## AlGaSe3 (R3c, rhombohedral), neutral Ga vacancy, simulation box of 30 atoms
r²SCAN results
mean outward shift of the defect site's first shell of neighbours: -0.034 Å
largest shift of a host atom: 0.171 Å

## AlZn2Rh3 (Cmmm, orthorhombic), neutral Zn vacancy (site 3 of 3), simulation box of 36 atoms
r²SCAN results
mean outward shift of the defect site's first shell of neighbours: -0.036 Å
largest shift of a host atom: 0.046 Å

## GaCoRuZr (F-43m, cubic), neutral Ga vacancy, simulation box of 32 atoms
r²SCAN results
mean outward shift of the defect site's first shell of neighbours: 0.042 Å
largest shift of a host atom: 0.056 Å

## Mn4GeS8 (R-3m, rhombohedral), neutral Mn vacancy (site 1 of 2), simulation box of 26 atoms
r²SCAN results
mean outward shift of the defect site's first shell of neighbours: 0.000 Å
largest shift of a host atom: 0.289 Å

## Pd2TiSc (P4/mmm, tetragonal), neutral antisite Ti on the Sc sublattice, simulation box of 32 atoms
r²SCAN results
mean outward shift of the defect site's first shell of neighbours: -0.070 Å
largest shift of a host atom: 0.133 Å

## V3Ti5C4 (Cm, monoclinic), neutral Ti vacancy (site 2 of 5), simulation box of 36 atoms
r²SCAN results
mean outward shift of the defect site's first shell of neighbours: 0.097 Å
largest shift of a host atom: 0.136 Å

## ReWNb2Se8 (Pmm2, orthorhombic), neutral antisite Re on the Nb sublattice (site 2 of 2), simulation box of 24 atoms
r2SCAN+rVV10 results
mean outward shift of the defect site's first shell of neighbours: -0.059 Å
largest shift of a host atom: 0.062 Å

## Nb8As3P5 (Cmm2), neutral As vacancy (site 1 of 2), 32-atom cell
r²SCAN results
mean outward shift of the defect site's first shell of neighbours: -0.022 Å
largest shift of a host atom: 0.067 Å

## Ni4FeMn5 (P4/m, tetragonal), neutral antisite Mn on the Ni sublattice, simulation box of 30 atoms
r²SCAN results
mean outward shift of the defect site's first shell of neighbours: 0.021 Å
largest shift of a host atom: 0.153 Å

## NiMgO3 (R-3, rhombohedral), neutral O vacancy, simulation box of 40 atoms
GGA-PBEsol results
mean outward shift of the defect site's first shell of neighbours: 0.076 Å
largest shift of a host atom: 0.203 Å

## FeCoNi2 (P4/mmm), neutral Fe-on-Ni antisite, 32-atom cell
r²SCAN results
mean outward shift of the defect site's first shell of neighbours: 0.021 Å
largest shift of a host atom: 0.058 Å

## SnAl2O5 (Cmcm, orthorhombic), neutral O vacancy (next to 2 Al and 1 Sn), simulation box of 48 atoms
HSE results
mean outward shift of the defect site's first shell of neighbours: -0.063 Å
largest shift of a host atom: 0.594 Å

## Sc2ZrAl6 (P6/mmm), neutral Al-on-Zr antisite, 54-atom cell
r²SCAN results
mean outward shift of the defect site's first shell of neighbours: -0.073 Å
largest shift of a host atom: 0.191 Å

## GaIn2P2As (Pm, monoclinic), neutral P vacancy (site 4 of 4), simulation box of 24 atoms
r²SCAN results
mean outward shift of the defect site's first shell of neighbours: -0.131 Å
largest shift of a host atom: 0.251 Å

## Au3Ag2In (P-6m2), neutral In-on-Ag antisite, 24-atom cell
r²SCAN results
mean outward shift of the defect site's first shell of neighbours: 0.033 Å
largest shift of a host atom: 0.074 Å

## Rh14CuAl (P4/mmm), neutral Al-on-Rh antisite (site 4 of 5), 32-atom cell
r²SCAN results
mean outward shift of the defect site's first shell of neighbours: -0.009 Å
largest shift of a host atom: 0.020 Å

## Al6Pt4Ba (P-6m2, hexagonal), neutral Al vacancy (11-fold site), simulation box of 33 atoms
r²SCAN results
mean outward shift of the defect site's first shell of neighbours: 0.007 Å
largest shift of a host atom: 0.086 Å

## Mo3Ta2 (I4/mmm, tetragonal), neutral antisite Mo on the Ta sublattice, simulation box of 25 atoms
r²SCAN results
remark: doubtful: the result may have an error that comes from the set-up or the analysis
mean outward shift of the defect site's first shell of neighbours: -0.010 Å

## Bi3Ba5O (Fmmm, orthorhombic), neutral Bi vacancy (site 2 of 3), simulation box of 36 atoms
r²SCAN results
mean outward shift of the defect site's first shell of neighbours: 0.126 Å
largest shift of a host atom: 0.501 Å

## Fe7GaN2 (Fm-3m), neutral N vacancy, 40-atom cell
r²SCAN results
mean outward shift of the defect site's first shell of neighbours: -0.095 Å
largest shift of a host atom: 0.095 Å

## RuCeSiH (P4/nmm, tetragonal), neutral H vacancy, simulation box of 32 atoms
GGA-PBEsol results
mean outward shift of the defect site's first shell of neighbours: 0.067 Å
largest shift of a host atom: 0.067 Å

## Al4Cu2NiRh (Amm2, orthorhombic), neutral Rh vacancy, simulation box of 32 atoms
r²SCAN results
mean outward shift of the defect site's first shell of neighbours: -0.033 Å
largest shift of a host atom: 0.095 Å

## Ta4CuGa (P4/mcc), neutral Ta-on-Cu antisite, 24-atom cell
r²SCAN results
mean outward shift of the defect site's first shell of neighbours: 0.099 Å
largest shift of a host atom: 0.117 Å

## CdHg5Te6 (P1), neutral Hg-on-Te antisite (site 6 of 6), 24-atom cell
r²SCAN results
mean outward shift of the defect site's first shell of neighbours: 0.030 Å
largest shift of a host atom: 0.337 Å

## SnPb4Se2Te3 (Imm2, orthorhombic), neutral Se vacancy (site 1 of 2), simulation box of 30 atoms
HSE results
mean outward shift of the defect site's first shell of neighbours: -0.052 Å
largest shift of a host atom: 0.396 Å

## ordered YSc2.5Ga0.5N4 (C222, orthorhombic), neutral N vacancy (next to 1 Ga, 4 Sc and 1 Y), simulation box of 32 atoms
r²SCAN results
mean outward shift of the defect site's first shell of neighbours: 0.092 Å
largest shift of a host atom: 0.246 Å

## AgPd2W (P4/mmm, tetragonal), neutral Pd vacancy, simulation box of 32 atoms
r²SCAN results
mean outward shift of the defect site's first shell of neighbours: -0.049 Å
largest shift of a host atom: 0.074 Å

## Hf2SnSrO6 (R3, rhombohedral), neutral O vacancy (next to 2 Hf and 1 Sn), simulation box of 30 atoms
HSE results
mean outward shift of the defect site's first shell of neighbours: -0.015 Å
largest shift of a host atom: 0.210 Å

## In2KClBr2 (I4/mmm, tetragonal), neutral Br vacancy, simulation box of 30 atoms
r²SCAN results
mean outward shift of the defect site's first shell of neighbours: -0.316 Å
largest shift of a host atom: 0.848 Å

## ordered InP0.75As0.25 (P-4m2, tetragonal), neutral In vacancy (next to 4 P), simulation box of 32 atoms
r²SCAN results
mean outward shift of the defect site's first shell of neighbours: -0.132 Å
largest shift of a host atom: 0.151 Å

## AlGa4Cu3La2 (P-4m2, tetragonal), neutral Cu vacancy (4-fold site), simulation box of 30 atoms
r²SCAN results
mean outward shift of the defect site's first shell of neighbours: 0.078 Å
largest shift of a host atom: 0.159 Å

## Ir2ZnGa (P4/mmm), neutral Ga vacancy, 32-atom cell
r²SCAN results
mean outward shift of the defect site's first shell of neighbours: 0.003 Å
largest shift of a host atom: 0.078 Å